Calculated properties

| Compound | Symmetry | Method | Logarithmic volume derivative of the magnetic moment | Hydrostatic bulk modulus [GPa] |
|---|---|---|---|---|
| MgNiRh$_4$Ga$_2$ | #123 | DFT (r2SCAN) | 0.85 | 195 |